Simulation summary

With SevenNet-0 (machine-learned potential), we obtain for CsVN<sub>2</sub> (Fd-3m) a volume of 18.5 Å³/atom.
Calculations on Sr<sub>2</sub>AgAuO<sub>4</sub> (C2/m) with DFT-r2SCAN yield a lowest optical phonon at the zone centre (negative if imaginary) of 58.15 cm⁻¹.